{"formula": "Si diffusion along the bcc Mo Σ5[001](210) STGB", "xc": "PBEsol", "remark": "the same calculation in r2SCAN missed its lab check", "total activation energy for diffusion along [001] [eV]": 2.79}
{"formula": "F dopant at the O site of amorphous Ga-Zn-O with cation ratio Ga:Zn = 1:5", "case": "at an O site originally bonded to Ga at 1.84 Å, Zn at 1.96 Å, Zn at 2.06 Å, Zn at 2.15 Å", "xc": "HSE06 (relaxed in HSE06)", "remark": "a learned potential made the glass; not checked against measurements; one site in one model", "Fermi level, counted upwards from the conduction band minimum, at which the ion takes two electrons and parts into a neutral O vacancy and a distant ion (charge +1) [eV]": -0.05}
{"formula": "glassy HfAl₂O₅", "case": "reaction Hf-O + HBr → Hf-Br + H-O of one molecule with one Hf-O bond, at one 2.11 Å bond picked as typical, with the attacked Hf bonded to 7 O, and the leaving O to 2 Al and 1 Hf at angles of 100° and 101° to the bond, in the product", "xc": "r²SCAN+rVV10", "remark": "a learned potential made the glass; other bonds change too; the molecule falls apart with no barrier; the attacked bond doesn't fully break", "partial charge of the attacked hafnium from Bader analysis [e]": 2.59, "Bader charge of the leaving oxygen [e]": -1.49, "Bader charge of the molecule-derived Br [e]": -0.71, "net Bader charge on the transferring H [e]": 0.64}
{"formula": "gaseous B(vinyl)", "case": "name: vinylboron", "xc": "G0W0@ωB97X-D3(BJ)//ωB97X-D3(BJ)", "remark": "not checked against measurements", "binding energy of occupied level 6, counted from the highest, with levels of like energy grouped [eV]": 20.3, "binding energy of occupied level 7, counted from the highest, with levels of like energy grouped [eV]": 25.5}